{"formula": "gas-phase dissociation Zr(NEtMe)3⁺ (rearranged) → Zr(NEtMe)2⁺ (rearranged) + NEtMe", "xc": "ωB97M-V//ωB97X-D3(BJ)", "remark": "not checked against measurements", "dissociation energy at 0 K [eV]": 4.11}
{"formula": "amorphous In-Ga-Zn-O (In:Ga:Zn = 1:4:1)", "case": "O atom (neighbours Ga at 1.86 Å (which has 4 O), Ga at 1.88 Å (4 O), Zn at 1.99 Å (3 O); 2.93 Å from the defect) at an O vacancy holding one H (charge +1; as H on metal; the missing O was bonded to 1 In and 2 Ga; nearest metals Zn at 2.0 Å, In at 2.3 Å, Ga at 2.7 Å, Ga at 3.1 Å and Ga at 3.4 Å)", "xc": "LAK ΔSCF on r²SCAN geometries", "remark": "not checked against measurements; a learned potential made the glass; includes a lasting rearrangement of the glass; without the cell's charged background, about 0.2 eV higher per unit of positive charge", "oxygen 1s core-level binding energy minus its mean value in the film without defects [eV]": 0.34}
{"formula": "hydroxylated α-cristobalite SiO2(101) with 4.9 single silanols per nm²", "case": "reaction Mg-O-H* + HfCl4 → Mg-O-HfCl3* + HCl (next cycle's ligand exchange; following O-H* + MgCp2 → O-Mg(C5H5)* + CpH and then O-Mg(C5H5)* + H2O → O-Mg(OH)* + CpH; the grafted Mg is bonded to two O and one OH of the surface), 1.63 nm² cell", "xc": "transition-state theory on RPBE//r²SCAN+rVV10", "remark": "r2SCAN+rVV10 missed its lab check on barriers; other bonds change too; the products lie above the transition state; the reference surface relaxed to a lower form", "log10 of the surface reaction rate constant in s⁻¹, starting from the adsorbed state, at 100 °C": 4.2, "log10 of the surface reaction rate constant in s⁻¹, starting from the adsorbed state, at 200 °C": 6.2, "log10 of the surface reaction rate constant in s⁻¹, starting from the adsorbed state, at 300 °C": 7.5, "log10 of the surface reaction rate constant in s⁻¹, starting from the adsorbed state, at 400 °C": 8.4}
{"formula": "La2O3 (lanthana)", "sg": "P-3m1", "case": "A-type structure, in shear on (0001) along [-12-10], other stresses relaxed", "xc": "GGA-PBEsol", "remark": "the same calculation in r2SCAN missed its lab check; another distortion may set in much earlier; the functionals may not fail in the same way; the indices depend on the axes' setting, which may be turned 180° about c from the usual one", "theoretical shear strength at the first true-stress peak [GPa]": 5.00}
{"formula": "C_O with added F near the a-HfO2/a-In2O3 interface", "case": "6.4 Å into the amorphous In2O3 from interface 1", "xc": "HSE06 hybrid DFT", "remark": "one site in one model; includes a wider rearrangement of the stack; an unsure charge correction; not checked against measurements", "energy change on passivation, atoms exchanged with F2 molecules, Fermi level at midgap of amorphous In2O3 (negative if exothermic) [eV]": 0.34, "defect passivation energy using HF precursor, 1/2 H2 released, mid-gap Fermi level of amorphous In2O3 (negative = energy released) [eV]": 3.24}
{"formula": "amorphous HfO2 surface bearing 6.7 OH groups per nm²", "case": "reaction [C2H3O2]* + HfCp2Cl2 → Cl* + [C2H3O2]Hf(C5H5)2Cl* (HfCp2Cl2 = dichlorobis(cyclopentadienyl)hafnium) at a full inhibitor layer of acetic acid (bound by AcOH + OH* → C2H3O2* + H2O; 6.7 per nm²), 1.19 nm² cell, gas at 10 Pa", "xc": "transition-state theory on optB88-vdW//r²SCAN+rVV10", "remark": "not checked against measurements; a higher saddle may lie on the way; an unconfirmed saddle; in the adsorbed product the ligand only bridges to the surface; one patch of a glass that a learned potential made; the product can fall back, so it assumes a further step that takes 1 s; with estimated vibrations", "log10(r_net / s⁻¹) per site at 150 °C, competing reactions neglected": -16.3, "log10(r_net / s⁻¹) per site at 250 °C, competing reactions neglected": -16.0, "log10(r_net / s⁻¹) per site at 350 °C, competing reactions neglected": -15.9}
{"formula": "amorphous Al2O3 bearing 7.2 OH groups per square nanometer", "case": "surface O atom (bonded to H and Al, and to Al of the adsorbate; 0.5 Å below the adsorbate-free surface's top heavy atom) beside intact adsorbed AlEt3, coverage 0.90 per nm²", "xc": "r²SCAN on r²SCAN+rVV10 geometries", "remark": "one small patch, and a learned potential made the glass; the surface is metastable, as it has a lower form", "atoms-in-molecules (AIM) charge on O in the ground state [e]": -1.47, "QTAIM charge of O in the presence of the core hole, including the hole's charge [e]": -1.07}
{"formula": "amorphous In-Ga-Zn-O (In:Ga:Zn = 1:1:4)", "case": "H atom (neighbours Zn at 1.63 Å (which has 3 O), Zn at 1.95 Å (3 O); nearest O at 2.60 and 2.63 Å) at an O vacancy holding two H (charge 0; as two H on metals; the missing O was bonded to 1 In and 3 Zn; nearest metals Zn at 1.9 Å, Zn at 2.1 Å, Zn at 2.3 Å, In at 2.6 Å and Zn at 3.1 Å)", "xc": "HSE06 on r²SCAN geometries", "remark": "such values missed their lab check, which had only other elements; a learned potential made the glass", "C_Q (e²qQ/h) of ²H [MHz]": 0.047, "quadrupolar asymmetry parameter η_Q": 0.54}
{"formula": "CuAu-I ordered InGaAs2", "sg": "P-4m2", "case": "Tc on Ga's site, net spin 1 μB at charge +1 and 0 μB at charge 0", "xc": "HSE06 hybrid DFT", "remark": "such values missed their lab check", "ΔE_rel at q = +1, initial geometry q = 0 [eV]": 0.07, "S_HR in charge state +1, from the geometry of charge state 0": 3.6, "energy of the effective phonon mode at charge +1, 1D configuration coordinate for the +1/0 transition [meV]": 18, "ΔE_rel at q = 0, initial geometry q = +1 [eV]": 0.08, "S_HR in charge state 0, from the geometry of charge state +1": 3.6, "energy of the effective phonon mode at charge 0, 1D configuration coordinate for the +1/0 transition [meV]": 19}
{"formula": "the bcc Mo(110) / 3.6 N atoms per nm² / bcc Mo(110) junction", "case": "listed from the bottom up, close-packed rows parallel", "xc": "PBEsol + Landauer transport", "remark": "the same calculation in r2SCAN missed its lab check on sharp joins of pure metals; an idealized interface", "RA product [fΩ m²]": 0.430, "mean electron reflectance [%]": 33.9, "Landauer–Büttiker conductance per unit area [×10¹⁵ S/m²]": 0.7887}
{"formula": "titanium-doped Hf0.5Zr0.5O2, monoclinic P21/c polymorph, 6.25% cation-site doping", "case": "clamped to the polar phase's (111) plane at +1% biaxial strain, in its own lowest orientation, one quasi-random Hf15Zr15Ti2O64 cell", "xc": "r²SCAN+rVV10", "mean atomic charge of Ti from Bader analysis [e]": 2.35, "mean atomic charge of Hf from Bader analysis [e]": 2.72, "mean atomic charge of Zr from Bader analysis [e]": 2.68, "mean atomic charge of O from Bader analysis [e]": -1.34}
{"formula": "reaction HCl + Si(OH)3(OAl(OH)2(H2O)) → Si(OH)4 + AlCl(OH)2(H2O) in aqueous solution", "case": "undissociated molecules at 1 mol/L in pure water, no explicit solvent", "xc": "r²SCAN-D4/SMD//B3LYP-D4", "remark": "checked against only a few measurements", "ΔG at 25 °C [kJ/mol]": -20.1}
{"formula": "Ru(cymene)(chd) adsorbed on Ru(10-11)", "case": "chd: 1,3-cyclohexadiene, cymene: p-cymene", "xc": "RPBE//rev-vdW-DF2", "remark": "the same calculation in rev-vdW-DF2 missed its lab check", "energy of adsorption (negative = exothermic) [eV]": 0.81, "energy of formation from Ru(s), CH4(g) and H2(g) [eV]": 19.15}
{"formula": "decomposition of surface-bound SiC to surface-bound carbon and silicon atoms on aluminum/scandium-terminated Al3Sc(111)", "xc": "rev-vdW-DF2", "r(C···Si) of the scissile bond in the transition structure [Å]": 2.06, "magnitude of the imaginary frequency at the transition state in the rigid-slab approximation [cm⁻¹]": 160, "zero-point vibrational energy correction to the forward reaction barrier [eV]": -0.02}
{"formula": "single iridium adatom on iridium (111) with chromium on a quarter of the top-layer lattice sites", "xc": "r²SCAN+rVV10", "remark": "this method missed its lab check on metal adatoms; the program warned about an electronic state; the added element's arrangement is assumed", "E_b of the adatom relative to the free atom (negative = bound) [eV]": -5.630}
{"formula": "NiCl2 (10-14)", "case": "reaction Ni* + 2 Cl* + 2 Hdmae(g) → Ni vacancy + Ni(dmae)2(g) + 2 HCl(g) (dmae = 2-dimethylaminoethoxide) at a top Ni atom (originally bonded to 5 Cl), 1.44 nm² cell", "xc": "r²SCAN+rVV10", "remark": "this method missed its lab check on which materials etch; another spin state is close in energy", "energy change of the overall reaction per etched atom [eV]": 3.01}